First-principles data

Within DFT (r2SCAN), tetragonal lanthanum rhodium aluminum germanide LaRhAl4Ge2 [P4/mmm] is found to have an absorption cross section per particle volume (C_abs/V) for a small sphere immersed in water, 400 to 700 nm of 13 μm²/μm³ and an absorption cross section per particle volume (C_abs/V) for a small sphere immersed in water, 700 to 1350 nm of 4.4 μm²/μm³.

triclinic C13H9NO3 [P-1] was studied in r²SCAN+rVV10, where its theoretical minimum direct energy gap equals 2.53 eV.